Computed values

compound & symmetry & functional & remark & net magnetic moment [μB/atom] \\
\hline
Sn$_2$SrLi & Cmcm & r2SCAN & - & 0.00 \\
BaNa$_3$KP$_2$ & R3m & r2SCAN+rVV10 & - & 0.00 \\
ScMg$_4$O$_4$N & Pmmn & r2SCAN & - & 0.00 \\
SiBrCl & P21/m & r2SCAN+rVV10 & - & 0.00 \\
hexagonal Ge$_2$Sb$_2$TeSe$_4$ & - & r2SCAN+D4 & - & 0.00 \\
Tc$_2$Th & P6$_3$/mmc & PBEsol & - & 0.00 \\
Sr$_2$LiGe$_6$ & Amm2 & r2SCAN & - & 0.00 \\
BaCN$_2$ (barium cyanamide) & C2/m & r2SCAN+rVV10 & - & 0.00 \\
BeTiB & P$\bar{6}$m2 & r2SCAN+rVV10 & - & 0.00 \\
CuCs$_2$PSe$_4$ & C2 & r2SCAN+rVV10 & - & 0.00 \\
TiZrS$_4$ & P2/m & r2SCAN+rVV10 & - & 0.00 \\
YbNiH2 & P4/mmm & r2SCAN & - & 0.00 \\
CrSiP & C2/m & r2SCAN & the magnetic order is undecided & 0.15 \\
BiTe2 & P-3m1 & vdW-DF3-opt2 & - & 0.00 \\
YSeS & Cmcm & r2SCAN+rVV10 & - & 0.00 \\
FeGa$_2$S$_4$ (iron thiogallate) & P$\bar{3}$m1 & r2SCAN & - & 0.00 \\